{"formula": "amorphous In-Zn-O with In:Zn = 1:2", "case": "Zn atom (bonded to 5 O at 1.98 to 2.20 Å), defect-free, quenched sample 2", "xc": "HSE06 on r2SCAN geometries", "remark": "such values missed their lab check; a learned potential made the glass; the sign means little, as η is near 1", "quadrupole coupling C_Q of ⁶⁷Zn [MHz]": 13.7}
{"formula": "amorphous In-Zn-O with In:Zn = 1:3", "case": "Zn atom (bonded to 5 O at 1.97 to 2.44 Å), defect-free, quenched sample 2", "xc": "r2SCAN with semicore states", "remark": "such values missed their lab check; a learned potential made the glass", "quadrupole coupling C_Q of ⁶⁷Zn [MHz]": 10.4}
{"formula": "a-InGaZnO4 at a low density of 5.24 g/cm³", "case": "Zn atom (bonded to 4 O; 3.36 Å from the defect) at interstitial H (charge -1; as H on metal; nearest metals In at 1.9 Å, In at 2.1 Å, Ga at 3.1 Å, Ga at 3.1 Å and Zn at 3.4 Å)", "xc": "r²SCAN", "remark": "such values missed their lab check; a learned potential made the glass; usually not the lowest form at this charge", "quadrupole coupling C_Q of ⁶⁷Zn [MHz]": 25.5, "field-gradient asymmetry η": 0.74}
{"formula": "amorphous In-Ga-Zn oxide (In:Ga:Zn = 1:1:4)", "case": "Zn atom (bonded to 4 O and 1 H; to 5 O without the defect; 1.77 Å from the defect) at an O vacancy holding one H (charge -1; as H on metal; the missing O was bonded to 4 Zn; nearest metals Zn at 1.9 Å, Zn at 2.1 Å, Zn at 2.1 Å, Zn at 2.8 Å and Zn at 3.0 Å)", "xc": "HSE06 on r2SCAN geometries", "remark": "such values missed their lab check; a learned potential made the glass; it may ionize in a larger cell; metals trap two of the electrons, and in HSE06 such forms are almost never as stable as charge +1", "quadrupole coupling C_Q of ⁶⁷Zn [MHz]": -14.1}